Calculated properties

According to r²SCAN, vanadium (V, which isn't a vacancy) on Si's site in zinc-blende GeSi (space group F-43m) has a V–Ge nearest-neighbour bond length for charge -1 of 2.43 Å and an off-centre displacement of the V atom at charge -1 of 0.10 Å.